[scalar-relativistic ωB97M-V] neutral Br atom interacting with a second neutral Br atom in vacuum, lowest potential curve found, separated-atom asymptote set to zero (remark: not checked against measurements): interaction energy (2.2 Å apart) = -2.047 eV
[scalar-relativistic ωB97M-V] isolated neutral Ir–Hg diatomic system, lowest potential curve found, separated-atom asymptote set to zero (remark: not checked against measurements): interaction energy (1 Å apart) = 349.3 eV, interaction energy (1.1 Å apart) = 221.7 eV
[scalar-relativistic ωB97M-V] isolated neutral B–Rb diatomic system, lowest potential curve found, separated-atom asymptote set to zero (remark: not checked against measurements): interaction energy (0.125 Å apart) = 8776.8 eV, interaction energy (0.15 Å apart) = 6333.7 eV, interaction energy (0.2 Å apart) = 3651.1 eV, interaction energy (0.25 Å apart) = 2346.0 eV, interaction energy (0.3 Å apart) = 1618.4 eV, interaction energy (0.35 Å apart) = 1138.7 eV
[scalar-relativistic LDA] an isolated pair of neutral Br and Os atoms, lowest electronic state found, relative to the separate atoms (remark: not checked against measurements): interaction energy (0.35 Å apart) = 9050.9 eV, interaction energy (0.4 Å apart) = 6201.7 eV, interaction energy (0.45 Å apart) = 4374.6 eV, interaction energy (0.5 Å apart) = 3122.3 eV, interaction energy (0.6 Å apart) = 1631.1 eV, interaction energy (0.7 Å apart) = 915.6 eV